Calculations on Zr at the Σ3 (111)[1-10] symmetric tilt grain boundary in fcc Rh (one solute atom per 0.75 nm²) with RPBE (remark: the same calculation in r2SCAN missed its lab check) yield a lowest segregation energy, referenced to a substitutional site in bulk Rh (negative values favour segregation) of -0.08 eV.